Computed values

ωB97M-V/C-PCM//B3LYP-D4 gives the aqueous cleavage of the Si-O bond of Si(OSiH3)3-OH (a cluster model of SiO2) by F⁻ with NH4⁺ (3 further explicit waters, etchant at 1 mol/L, its parts already together, associative path) (remark: this method missed its lab check) a Gibbs free energy change for forming the intermediate adduct from the separated reactants at 25 °C of 23.5 kJ/mol, a Gibbs free energy of TS2 (Si–O bond cleavage with H transfer) relative to the separated reactants at 25 °C of 54.5 kJ/mol and a free energy of the product complex with respect to the isolated reactants at 25 °C of 41.0 kJ/mol.